DFT results

Crystal; Symmetry; Case; Theory; Remark; Result
BiY₆Mg₅; No. 71; -; r2SCAN meta-GGA; -; "lattice parameter a 5.398 Å; unit-cell edge length b 7.532 Å; lattice parameter c 16.21 Å"
MgScCu2; Fm-3m; Sn substituting for Mg, 1 in 8; DFT (PBEsol); -; mean density of states in a window of roughly ±0.4 eV centred on EF 0.573 states/eV per atom
TiHf₂Te₆; -; Ti_Te⁰ defect (next to 3 Hf) in a sheet, 27-atom cell, chemical potentials of the pure elements; rev-vdW-DF2; doubtful: it includes the strain energy of another functional's geometry; ΔEf 3.92 eV
Pd₂V₃; No. 139; v_Pd⁰ defect, in the vanadium-rich limit, using a cell of 25 atoms; revTPSS; doubtful: it includes the strain energy of another functional's geometry; ΔEf 1.94 eV
Al₄NiPt₄Ru₃; No. 8; V_Al⁰ defect (next to 4 Pt and 3 Ru), 36 atoms/cell; r2SCAN meta-GGA; -; mean density of states in a window of roughly ±0.4 eV centred on EF 0.721 states/eV per atom
Rh₅Sc₆Ge; No. 71; (001) surface, 6.8 Å thick film; DFT-LDA; doubtful; mean density of states in a window of roughly ±0.2 eV centred on EF 0.470 states/eV per atom
SrMg2Rh2; I4/mmm; Al substituting for Mg, 1 in 10; DFT-LDA; doubtful: it includes the strain energy of another functional's geometry; substitution energy E_sub -1.32 eV
In7GaSe8; R3m; sheet, 1 layer; HISS; -; computed Eg (direct) 2.720 eV
GeS₂; No. 43; Rh_Ge defect (site 2 of 2), 1/12 substitution; r2SCAN meta-GGA; -; "lattice parameter a 10.57 Å; unit-cell edge length b 22.80 Å; lattice parameter c 8.365 Å; average bond length at the dopant site (4 nearest neighbors) 2.275 Å; ΔV_atom/V_atom 0.036 %"
MnSn2O2Cl2; C2/m; -; HSEsol; not the ground state; "directionally averaged hole effective mass (harmonic mean) 1.216 m_e; largest on-site spin moment 4.330 μB"
PdTiGe; No. 187; (11-20) surface, 4.3 Å thick film; r2SCAN meta-GGA; -; mean density of states in a window of roughly ±0.2 eV centred on EF 0.923 states/eV per atom
PbCsAs; No. 160; (010) surface, 10.9 Å thick film; r2SCAN+rVV10; -; surface energy per unit area 0.43 J m-2